{"formula": "HZO", "sg": "Pc, No. 7", "case": "Al_Hf-W_Hf associate, polar orthorhombic phase, Hf and Zr in alternate (001) planes, charge 0, spin 1/2, about C1 symmetry, nucleus: O with 1 Al at 2.07 Å, 2 Zr at 2.16 to 2.35 Å and 1 W at 2.23 Å, 2.23 Å from the atom with the most spin", "xc": "HSE06 hybrid DFT", "¹⁷O A-tensor eigenvalue of smallest magnitude [MHz]": 1.72, "¹⁷O A-tensor eigenvalue of intermediate magnitude [MHz]": 3.33, "largest-magnitude principal value of the ¹⁷O hyperfine tensor [MHz]": -9.99, "core spin-polarisation contribution to A_iso(¹⁷O) [MHz]": 2.18}
{"formula": "corundum (aluminum oxide)", "case": "Hf_Al-Zn_Al associate, charge -1, spin 1/2, about C1 symmetry, nucleus: O with 2 Al at 1.78 to 1.88 Å, 1 Zn at 1.96 Å and 1 Hf at 2.13 Å, 2.13 Å from the atom with the most spin", "xc": "HSE06 hybrid DFT", "¹⁷O A-tensor eigenvalue of smallest magnitude [MHz]": -7.37, "¹⁷O A-tensor eigenvalue of intermediate magnitude [MHz]": -7.60, "largest-magnitude principal value of the ¹⁷O hyperfine tensor [MHz]": -18.9, "core spin-polarisation contribution to A_iso(¹⁷O) [MHz]": 1.57}
{"formula": "m-hafnia", "case": "Ta_Hf-H_i associate, charge -1, spin 1/2, about C1 symmetry, nucleus: O with 2 Hf at 2.02 to 2.12 Å and 1 Ta at 2.07 Å, 2.07 Å from the atom with the most spin", "xc": "HSE06 hybrid DFT", "¹⁷O A-tensor eigenvalue of smallest magnitude [MHz]": -1.51, "¹⁷O A-tensor eigenvalue of intermediate magnitude [MHz]": 7.80, "largest-magnitude principal value of the ¹⁷O hyperfine tensor [MHz]": 9.03, "core spin-polarisation contribution to A_iso(¹⁷O) [MHz]": 0.75}
{"formula": "antiferrodistortive STO", "case": "point defect Ag_Ti, charge 0, spin 1/2, about C1 symmetry, nucleus: O with 1 Ti at 1.96 Å, 1 Ag at 1.99 Å and 3 Sr at 2.62 to 2.82 Å, 1.99 Å from the atom with the most spin", "xc": "HSE06 hybrid DFT", "remark": "this charge is never the stable one; some of the distortion may be the host's own", "¹⁷O A-tensor eigenvalue of smallest magnitude [MHz]": -8.99, "¹⁷O A-tensor eigenvalue of intermediate magnitude [MHz]": -9.01, "largest-magnitude principal value of the ¹⁷O hyperfine tensor [MHz]": -26.9, "core spin-polarisation contribution to A_iso(¹⁷O) [MHz]": 4.54}
{"formula": "rutile germania", "case": "V_O-V_O associate, charge +1, spin 1/2, about C2h symmetry, nucleus: O with 3 Ge at 1.85 to 1.95 Å, 3.14 Å from the atom with the most spin, mean of 4 alike", "xc": "HSE06 hybrid DFT", "¹⁷O A-tensor eigenvalue of smallest magnitude [MHz]": -8.52, "¹⁷O A-tensor eigenvalue of intermediate magnitude [MHz]": -8.66, "largest-magnitude principal value of the ¹⁷O hyperfine tensor [MHz]": -14.3, "core spin-polarisation contribution to A_iso(¹⁷O) [MHz]": 1.21}
{"formula": "zinc oxide", "case": "Cu_Zn-N_O associate, charge +3, spin 1/2, about Cs symmetry, nucleus: O with 4 Zn at 1.91 to 2.10 Å, 4.01 Å from the atom with the most spin", "xc": "HSE06 hybrid DFT", "remark": "may be spin-contaminated", "¹⁷O A-tensor eigenvalue of smallest magnitude [MHz]": 5.80, "¹⁷O A-tensor eigenvalue of intermediate magnitude [MHz]": 6.18, "largest-magnitude principal value of the ¹⁷O hyperfine tensor [MHz]": 13.4, "core spin-polarisation contribution to A_iso(¹⁷O) [MHz]": -1.84}
{"formula": "β-gallium(III) oxide", "sg": "C2/m, No. 12", "case": "C_O-S_O associate, charge +1, spin 1/2, on the O site with 3 Ga at a mean 1.91 Å and the O site with 3 Ga at a mean 1.91 Å, about C1 symmetry, nucleus: O with 3 Ga at 1.84 to 1.92 Å, 2.9 Å from the atom with the most spin", "xc": "HSE06 hybrid DFT", "remark": "this charge is never the stable one", "¹⁷O A-tensor eigenvalue of smallest magnitude [MHz]": -8.23, "¹⁷O A-tensor eigenvalue of intermediate magnitude [MHz]": -8.35, "largest-magnitude principal value of the ¹⁷O hyperfine tensor [MHz]": -23.1, "core spin-polarisation contribution to A_iso(¹⁷O) [MHz]": 3.80}
{"formula": "monoclinic ZrO2", "sg": "P21/c", "case": "Ge on Zr's site next to Hf on Zr's site, charge +1, spin 1/2, about C1 symmetry, nucleus: O with 3 Zr at 2.06 to 2.15 Å, 2.62 Å from the atom with the most spin", "xc": "HSE06 hybrid DFT", "¹⁷O A-tensor eigenvalue of smallest magnitude [MHz]": 1.00, "¹⁷O A-tensor eigenvalue of intermediate magnitude [MHz]": 1.27, "largest-magnitude principal value of the ¹⁷O hyperfine tensor [MHz]": -35.2, "core spin-polarisation contribution to A_iso(¹⁷O) [MHz]": 10.2}
{"formula": "anatase TiO2", "sg": "I41/amd", "case": "Ni on Ti's site, charge +2, spin 1, about C2 symmetry, nucleus: O with 1 Ni at 1.84 Å and 2 Ti at 1.98 to 1.99 Å, 2.59 Å from the atom with the most spin, mean of 2 alike", "xc": "HSE06 hybrid DFT", "remark": "a lower, rearranged state exists", "¹⁷O A-tensor eigenvalue of smallest magnitude [MHz]": 0.53, "¹⁷O A-tensor eigenvalue of intermediate magnitude [MHz]": 4.62, "largest-magnitude principal value of the ¹⁷O hyperfine tensor [MHz]": -6.96, "core spin-polarisation contribution to A_iso(¹⁷O) [MHz]": 0.66}
{"formula": "bixbyite yttria", "case": "Al_Y-Al_Y associate, charge +1, spin 1/2, on the Y site with 6 O at a mean 2.28 Å and the Y site with 6 O at a mean 2.28 Å, about C1 symmetry, nucleus: O with 1 Al at 1.82 Å and 2 Y at 2.33 to 2.35 Å, 2.84 Å from the atom with the most spin", "xc": "HSE06 hybrid DFT", "remark": "a lower, rearranged state exists", "¹⁷O A-tensor eigenvalue of smallest magnitude [MHz]": 0.75, "¹⁷O A-tensor eigenvalue of intermediate magnitude [MHz]": 0.92, "largest-magnitude principal value of the ¹⁷O hyperfine tensor [MHz]": -35.7, "core spin-polarisation contribution to A_iso(¹⁷O) [MHz]": 10.3}
{"formula": "magnesium oxide", "case": "Ti_Mg-V_O associate, charge -1, spin 3/2, about C4v symmetry, nucleus: O with 6 Mg at 2.06 to 2.15 Å, 3.57 Å from the atom with the most spin, mean of 4 alike", "xc": "HSE06 hybrid DFT", "¹⁷O A-tensor eigenvalue of smallest magnitude [MHz]": -6.43, "¹⁷O A-tensor eigenvalue of intermediate magnitude [MHz]": -6.51, "largest-magnitude principal value of the ¹⁷O hyperfine tensor [MHz]": -9.55, "core spin-polarisation contribution to A_iso(¹⁷O) [MHz]": 0.55}
{"formula": "ZrSiO4", "sg": "I41/amd", "case": "N on O's site, charge +3, spin 1, about C1 symmetry, nucleus: O with 1 Si at 1.62 Å and 2 Zr at 2.16 to 2.27 Å, 2.53 Å from the atom with the most spin", "xc": "HSE06 hybrid DFT", "remark": "this charge is never the stable one; a lower, rearranged state exists", "¹⁷O A-tensor eigenvalue of smallest magnitude [MHz]": -3.73, "¹⁷O A-tensor eigenvalue of intermediate magnitude [MHz]": -3.76, "largest-magnitude principal value of the ¹⁷O hyperfine tensor [MHz]": -17.8, "core spin-polarisation contribution to A_iso(¹⁷O) [MHz]": 3.59}